{"formula": "Co2CS", "sg": "Pmn21", "case": "(010) in-plane biaxial strain of -0.5%", "xc": "DFT (PBE)", "(010) out-of-plane strain [%]": 0.420}
{"formula": "Co4MnW3P4", "sg": "Pm", "case": "(010) in-plane biaxial strain of -1.6%", "xc": "DFT (PBEsol)", "remark": "doubtful", "(010) out-of-plane strain [%]": 1.789}
{"formula": "WSnO5", "sg": "Amm2", "case": "(010) in-plane biaxial strain of +2%", "xc": "DFT (PBEsol)", "(010) out-of-plane strain [%]": -1.056}